Simulation summary

- (101) α-cristobalite SiO2 bearing 4.9 NH2 groups per nm², etch step (*O)2SiF2 + HF(g) → (*O)SiF3 + *OH (HF breaking the Si-O back bond, with a neighbouring group of the surface as the proton's relay; once the site has reacted with 1 HF), 1.63 nm² cell: rev-vdW-DF2//r²SCAN+rVV10 (remark: not checked against measurements; the surface is metastable, as it has a lower form) adsorption energy before reaction (negative if bound) -0.63 eV, reaction energy (from the separated reactants to the product) -0.44 eV